Formula; Symmetry; Case; Theory; Result
AlSn3La12; P4/mmm; cell parameters taken from La12Zn3Al; HSE; density of states within about 0.4 eV of the Fermi level 0.975 states/eV per atom
MnTiVSe4; Cm; spins parallel; WC; "density of states within about 0.4 eV of the Fermi level 0.711 states/eV per atom; spin polarisation near the Fermi level 2.47 %; largest spin moment on one atom 3.425 μB"